Computed values

When CaGe₅Br₁₂ [C2/m] is calculated with r2SCAN+rVV10, the EFG Vzz (Ca) is 0.36 ×10²¹ V/m², the EFG asymmetry (Ca) is 0.01, the modulus of the calcium nuclear quadrupole coupling e²Qq/h is 0.355 MHz and the highest nuclear quadrupole resonance frequency of calcium is 0.076 MHz.
We ran r2SCAN+rVV10 on Cs₃Pb₂I₄Cl₃ [Imm2] and found that its EFG Vzz (Pb) is 7.92 ×10²¹ V/m² and its EFG asymmetry (Pb) is 0.12.